DFT results

An O atom (bonded to 3 In and 1 Zn; 3.02 Å from the defect) at interstitial H (charge +1; as a hydroxyl; nearest metals Zn at 2.4 Å, Zn at 2.5 Å, In at 2.6 Å, In at 2.7 Å and In at 2.9 Å) in a-InZnO (In:Zn = 2:1) was studied in HSE06 on r2SCAN geometries (remark: such values missed their lab check; a learned potential made the glass), where its nuclear quadrupole coupling constant C_Q of ¹⁷O equals -2.85 MHz.
An In atom (bonded to 5 O; 2.74 Å from the defect) at interstitial H (charge -1; as a hydroxyl; nearest metals Zn at 2.4 Å, Zn at 2.6 Å, Zn at 2.6 Å, Ga at 2.7 Å and In at 2.7 Å) in amorphous indium gallium zinc oxide with an atomic ratio of In:Ga:Zn = 1:1:4 was studied in r2SCAN (remark: not checked against measurements; a learned potential made the glass; the structure isn't a minimum in HSE06; it may ionize in a larger cell; metals trap two of the electrons, and in HSE06 such forms are almost never as stable as charge +1; without the cell's charged background, about 0.2 eV higher per unit of positive charge; with the core hole its sign may differ), where its initial-state ΔBE(In 1s) vs. the In mean in the defect-free film equals 0.03 eV and its In 1s binding energy shift in the initial-state approximation, relative to the same atom without the defect equals -0.02 eV.
Within HSE06 on r2SCAN geometries, a Ga atom (bonded to 4 O; 3.09 Å from the defect) at interstitial H (charge -1; as a hydroxyl; nearest metals Ga at 2.3 Å, Zn at 2.4 Å, In at 2.6 Å, Zn at 2.9 Å and In at 3.0 Å) in amorphous InGaZnO4 of low density (4.75 g/cm³) (remark: such values missed their lab check; a learned potential made the glass; metals trap two of the electrons, and in HSE06 such forms are almost never as stable as charge +1; the sign means little, as η is near 1) is found to have a ⁷¹Ga C_Q of 14.5 MHz.
wurtzite ZnO with a pair of Mg atoms on Zn sites at the 180° domain wall on (213̄0) (IDB* wall with one kink per 2.5 unit cells, moving by kink propagation, q = 0, defect sites (0.333, 0.667, 0) and (-0.333, 0.333, -0.5) in the non-polar parent cell, wall area per defect 89 Å²) was studied in r2SCAN+rVV10 (remark: not checked against measurements), where its highest overall energy barrier for domain-wall motion past the defect in the easier direction equals 0.518 eV, its largest overall uphill energy for the domain wall to get past the defect, harder of the two directions equals 0.519 eV and its intrinsic domain-wall motion barrier (no defect) for the same wall area equals 0.491 eV.
the gas-phase dissociation Zr(NH2)2(NMe2)⁺ → Zr(NH2)2 + NMe2⁺ was studied in ωB97M-V//ωB97X-D3(BJ) (remark: not checked against measurements; a ground state's spin is unsure; spin-contaminated; the ion is taken intact, though it has a lower isomer), where its dissociation energy at 0 K equals 7.27 eV.
Within r2SCAN+rVV10, an N atom (in C6H18N3Zr; bonded to 2 C and Zr; accepting an H bond from N; one of 3 alike) of the adsorbed product of the step N-H* + Zr(NMe2)4 → N-Zr(NMe2)3* + HNMe2 on β-Si3N4(0001) with 6.0 NH2 and 6.0 NH per nm² (coverage 0.67 per nm²) (remark: the product may have lower forms) is found to have a nitrogen–carbon bond length of 1.45 Å, a nitrogen–zirconium bond length of 2.14 Å, an acceptor···H separation in the H bond accepted from N–H of 2.13 Å and a height along the surface normal, measured from the adsorbate-free slab's topmost heavy atom of 2.5 Å.
Zr₃Cu₄Si₄ [Immm] (r2SCAN-relaxed structure, a < b < c) was studied in PBEsol, where its G/A (ballistic) across (001) equals 0.397 ×10¹⁵ S/m², its G/A (ballistic) across (100) equals 0.355 ×10¹⁵ S/m², its G/A (ballistic) across (010) equals 0.492 ×10¹⁵ S/m², its G/A (ballistic) across (110) equals 0.395 ×10¹⁵ S/m², its G/A (ballistic) across (101) equals 0.354 ×10¹⁵ S/m² and its G/A (ballistic) across (011) equals 0.469 ×10¹⁵ S/m².
an isolated pair of neutral Ti and Sr atoms (lowest electronic state found, head-on collision, by centre-of-mass energy) was studied in scalar-relativistic ωB97M-V (remark: not checked against measurements), where its distance of closest approach at 1 eV equals 2.550 Å, its distance of closest approach at 3 eV equals 2.023 Å, its distance of closest approach at 10 eV equals 1.655 Å, its distance of closest approach at 30 eV equals 1.364 Å, its distance of closest approach at 100 eV equals 1.064 Å and its distance of closest approach at 300 eV equals 0.814 Å.
Within r2SCAN, a Zn atom (bonded to 4 O; to 5 O without the defect; 2.62 Å from the defect) at interstitial H (charge -1; as H on metal; nearest metals Zn at 1.7 Å, Zn at 1.9 Å, In at 2.5 Å, Zn at 2.6 Å and Zn at 2.7 Å) in a-InZnO (In:Zn = 1:5) (remark: such values missed their lab check; a learned potential made the glass; usually not the lowest form at this charge) is found to have a ⁶⁷Zn C_Q of -11.4 MHz and a η_Q of 0.86.
Gallium replacing rhodium at the intrinsic stacking fault on the (111) plane in Rh (rhodium metal) [Fm3̄m] was studied in r2SCAN (remark: not checked against measurements), where its E_seg at the site nearest the fault plane, negative for binding equals -0.138 eV.
Within HSE06, an arsenic-for-nitrogen substitution in wurtzite aluminum nitride (charge +3, spin 1/2, about C1 symmetry, nucleus: Al with 3 N at 1.82 to 1.85 Å and 1 As at 2.51 Å, 2.51 Å from the atom with the most spin) is found to have a quadrupole coupling constant C_Q(²⁷Al) of 21.6 MHz, a quadrupolar asymmetry parameter η_Q of 0.22, a site spin magnetisation (Voronoi-cell integration) of 0.054 electrons, a net p-electron spin within the atom's projector augmented-wave sphere of 0.012 electrons and a d contribution to the site's PAW-sphere spin magnetisation of 0.008 electrons.
Within ωB97M-V/SMD//B3LYP-D4, the aqueous cleavage of the Ge-Ge bond of Ge(GeH3)F2-GeH3 (a cluster model of germanium) by HF2⁻ (3 further explicit waters, etchant at 1 mol/L, associative path) (remark: this method missed its lab check; the vibrations don't confirm a saddle; B3LYP-D4 and ωB97M-V disagree, so the saddle may be misplaced; ωB97M-V's barriers for Ge and SiGe are far above those from measured etch rates) is found to have a gas-phase electronic energy component of the Gibbs free energy of activation at 25 °C of 20.1 kJ/mol, a solvation part of ΔG_act (continuum model, T = 25 °C) of 53.4 kJ/mol, a zero-point vibrational energy (ZPVE) contribution to the Gibbs energy of activation at 25 °C of 1.1 kJ/mol, a thermal enthalpy correction to ΔG‡ (excluding ZPE) at 25 °C of 1.8 kJ/mol and an entropic barrier −TΔS‡ at 25 °C of 51.4 kJ/mol.
cyclo[C(CH₂CH₃)(O)CHCHCHCH](ads) → CH₃CH₂C(O)CHCHCHCH(ads) on Co(0001) was studied in RPBE//rev-vdW-DF2 (remark: not checked against measurements), where its reaction energy with each species adsorbed separately equals -0.03 eV.
CH adlayer on Si-terminated NiSi₂(111) (1.15 nm² surface supercell) was studied in rev-vdW-DF2 (remark: not checked against measurements; the surface itself rearranges; lies above a mixture of thinner and denser layers in rev-vdW-DF2), where its E_f per adsorbate at 3.5 nm⁻² (average, referenced to CH₄(g) and H₂(g)) equals 1.74 eV.
Within HSE06 ΔSCF, a Ge atom (bonded to 4 Ge at 2.45 to 2.48 Å; 0.8 Å into the Ge from the interface) in a stack of Ge(110)–GeO₂ interface (remark: atoms' shifts narrowly missed their lab check; one small model of the interface) is found to have a Ge 2p chemical shift from the average binding energy in the bulk-like region of the elemental Ge of 0.10 eV.
As on Si's site next to interstitial O in alpha-quartz SiO2 [P3221] (charge -1, C1 symmetry) was studied in PBEsol at r2SCAN's lattice, where its O-Si bond distance at the defect in the 72-site cell with one k-point equals 1.692 Å.
Na₅Sn₂ [R3̄m] (relaxed using the r2SCAN functional) was studied in LAK + Boltzmann transport with a constant relaxation time (remark: the same calculation in r2SCAN missed its lab check on Hall coefficients for a constant mean free path; a component's sign depends on the scattering that is assumed), where its ordinary R_H at 295 K (H ∥ a, low-field limit, negative if electron-like) equals 14.6 ×10⁻¹⁰ m³/C, its ordinary Hall resistivity per unit field ρ_H/B at 295 K for weak B along c (negative for electron-like conduction) equals 2.72 ×10⁻¹⁰ m³/C and its directional mean of the ordinary Hall coefficient for ω_cτ ≪ 1 at 295 K (R_H < 0 for electrons) equals 10.7 ×10⁻¹⁰ m³/C.
Within HSE06-D3//r2SCAN+rVV10, PhEt adsorbed on hydroxylated α-Al2O3(0001), with 15.3 bridging OH per nm² (not dissociated, surface concentration 0.73E14 cm-2) (remark: not checked against measurements) is found to have an E_ads (negative for stable adsorption) of -0.76 eV.
An O atom (bonded to 2 In and 2 Ga; 3.37 Å from the defect) at an O vacancy holding one H (charge -1; as H on metal; the missing O was bonded to 3 Ga; nearest metals Ga at 1.6 Å, In at 1.8 Å, Ga at 2.1 Å, Ga at 3.1 Å and Ga at 3.4 Å) in a-InGaO (In:Ga = 1:5) was studied in r2SCAN (remark: such values missed their lab check; a learned potential made the glass; metals trap two of the electrons, and in HSE06 such forms are almost never as stable as charge +1), where its nuclear quadrupole coupling constant C_Q of ¹⁷O equals 1.85 MHz and its η_Q equals 0.66.
Within r2SCAN with half a core hole, an O atom (neighbours Ga at 1.82 Å (which has 4 O), Zn at 1.97 Å (5 O), In at 2.03 Å (6 O)) in amorphous indium gallium zinc oxide with an atomic ratio of In:Ga:Zn = 1:3:6 (pristine, quenched model 4, 1 eV broadening, energies calibrated against the measured ZnO peak) (remark: such values missed their lab check; a learned potential made the glass) is found to have an O K-edge XANES onset energy at σ = 0.25 Mb of 531.73 eV, a centroid energy of the O K-edge absorption spectrum between 528 and 548 eV of 538.94 eV, a photon energy of the 1st of 3 absorption maxima at the oxygen K edge of 534.4 eV, an O K-edge absorption peak energy (2nd of 3 peaks) of 537.0 eV and a position of the 3rd of 3 oxygen K-edge X-ray absorption peaks of 543.8 eV.
Within r2SCAN, polar orthorhombic ZrO₂ (Pca2₁) with N on 3.12% of anion sites, charge-compensated by vacancies on 1.56% of O sites ((111) film, biaxial misfit strain +2%, Zr₃₂O₆₁N₂ computational cell, one domain, axis 1 longest, P defined relative to fluorite and pointing along axis 3) (remark: not checked against measurements) is found to have an effective piezoelectric coefficient d33,f of a clamped film along the film normal of 0.02 pm/V.
Within PBEsol, 4H-LaYO₃ (no external stress) (remark: not checked against measurements; the 4H hexagonal cell is probably only metastable; the 4H hexagonal cell is partly reconstructed; the 4H hexagonal cell's phonons weren't tested) is found to have an energy above the perovskite phase of 397.1 meV per formula unit.
the aqueous cleavage of the Ti-O bond of Ti(OH)2F-OTi(OH)3 (a cluster model of TiO2) by HF2⁻ (3 further explicit waters, etchant at 1 mol/L, a path on which the metal first binds the new group) was studied in LC-ωPBE-D3(BJ)/SMD//B3LYP-D4 (remark: this method missed its lab check; the metal has fewer neighbors than in many solids, so may react far more easily than its film; the metal may hold too few waters; ωB97M-V's barriers on metals are below measured ones; forms with a further bridge, which can be much lower, were left out), where its largest free energy barrier at 25 °C measured from the reactants or any preceding minimum equals 54.0 kJ/mol and its per-bond log10 TST rate (rate in s⁻¹) for 1 M etchant at T = 25 °C equals 3.3.
A surface Ru atom (bonded to O and 9 Ru, and to Sn of the adsorbate; 1.1 Å below the adsorbate-free surface's top heavy atom; one of 2 alike) beside reacted Sn(NMe2)4 (split into C6H18N3Sn (on Ru) and C2H6N (on Ru)) on O(2×2)/Ru(0001) surface with hcp-site O at 1/4 ML coverage (at a coverage of 0.99/nm²) was studied in r2SCAN on r2SCAN+rVV10 geometries (remark: other products may be lower), where its ground-state QTAIM charge of Ru equals 0.11 e and its Q_Bader of Ru (final state, incl. core-hole charge) equals -0.19 e.
gaseous CF4 (name: carbon tetrafluoride) was studied in ωB97M-V without VV10//ωB97X-D3(BJ), where its μ equals 0.00 D and its static electronic polarizability (α_xx + α_yy + α_zz)/3 equals 2.89 Å^3.
gaseous FeI (name: iron monoiodide) was studied in ωB97X-D3(BJ) (remark: a ground state's spin is unsure), where its r(Fe-I) equals 2.521 Å.
a Si dangling bond bonded to two O atoms and one Si atom near the interface between SiO₂ and Si(111) (1.4 Å into the amorphous SiO2 from interface 1, total charge 0, reaction: Si• + H2 → Si-H + H) was studied in HISS + transition-state theory with a kT/h prefactor (remark: one path at one site in one model; the released atom ends up bonded, not free; an end point may not be fully relaxed; more than one step, with one saddle converged; the same calculation in HSE06 missed its lab check), where its log10 of the zero-point-energy-corrected forward reaction frequency in Hz (s⁻¹) at 125 °C equals 5.9 and its log10 of the zero-point-energy-corrected forward reaction frequency in Hz (s⁻¹) at 400 °C equals 9.0.
Within r2SCAN-D4/SMD//B3LYP-D4, Ge-Si bond oxidation in SiGe (modeled as a Ge(GeH₃)(SiH₃)(OH)-SiH₃ cluster) by peracetic acid (PAA) in aqueous solution (explicit solvation by 3 extra waters, 1 molar etchant, oxidation in more than one elementary step) (remark: this method missed its lab check) is found to have a G_rel of the reactant complex (RC) at 25 °C, with the infinitely separated reactants set to zero of 13.4 kJ/mol, an activation free energy from the separated reactants to the first transition state (Si–O bond formation) at 25 °C of 70.7 kJ/mol, a Gibbs free energy of the first intermediate (bond intact) relative to the separated reactants at 25 °C of 57.4 kJ/mol, a Gibbs energy of the second intermediate relative to the separated reactants (with the bond whole, 25 °C) of 46.0 kJ/mol, a Gibbs energy of the third transition state relative to the separated reactants (Ge-O forms, Ge-Si breaks and O-O breaks, 25 °C) of 34.3 kJ/mol and a G_rel of the product complex (25 °C, reference: infinitely separated reactants) of -420.1 kJ/mol.
A boron interstitial defect in monoclinic hafnia [P2₁/c] (charge 0, spin 1/2, about C1 symmetry, nucleus: Hf with 7 O at 2.06 to 2.36 Å and 1 B at 2.39 Å, 2.39 Å from the atom with the most spin) was studied in PBEsol on HSE06 geometries (remark: hardly checked against measurements for such a metal; this charge is never the stable one; the orbital term is left out, and may be large; the isotropic part lacks core polarization), where its ¹⁷⁷Hf isotropic hyperfine parameter a_iso equals -17.2 MHz and its b(¹⁷⁷Hf) in A∥ = a + 2b equals -0.60 MHz.
Within r2SCAN (VASP), interstitial Cu at the I3 (T2) stacking fault on (0001) in Ge (germanium) [P6₃/mmc] (q = +1) (remark: not checked against measurements; the reference site may not be converged) is found to have a minimum segregation energy over sites in or beside the fault (negative for attraction) of 0.057 eV.
Within transition-state theory on ωB97M-V//PBE0-D3(BJ), the gas-phase reaction La(NEt2)3 + NH3 → La(NH2)(NEt2)2 + HNEt2 (remark: not checked against measurements; the saddle lies below the separated products; the reactants first form a complex; the barrier from the reactants' complex may be much higher) is found to have a log10 of the rate per molecule in s⁻¹ at a co-reactant partial pressure of 100 Pa and 200 °C of 6.3, a log10 of the rate per molecule in s⁻¹ at a co-reactant partial pressure of 100 Pa and 300 °C of 5.6 and a log10 of the rate per molecule in s⁻¹ at a co-reactant partial pressure of 100 Pa and 400 °C of 5.1.
Si substituting for Al at the coincidence interface of NiAl(110) with O-terminated α-quartz SiO2(0001) (one solute atom per 1.74 nm², matched at 15:8 surface cells, rotated by 30°, SiO2 strained by 2.9% and 0.8%) was studied in PBEsol (remark: not checked against measurements; an idealized interface, with no sites tried inside the SiO2; the partner has distorted), where its solute segregation energy to the energetically preferred site from a substitutional site in bulk NiAl (negative if bound) equals -0.40 eV.